ordered In₀.₈₇₅Ga₀.₁₂₅P₀.₁₂₅Sb₀.₈₇₅ (Cm) by PET-OMat-S (machine-learned potential) → incompressibility 39 GPa
Pt₅Y (P6/mmm) by rSCAN → DOS near E_F (about ±0.2 eV) 0.679 states/eV per atom
MnHfGe (P-62m), +0.75% strain applied along the [0001] axis by PBEsol → E_strain 0.413 meV per atom, uniaxial stress σ (positive in tension) 0.988 GPa
Ni2PtCuAl2 (P-4m2) by SCAN → DOS near E_F (about ±0.2 eV) 0.597 states/eV per atom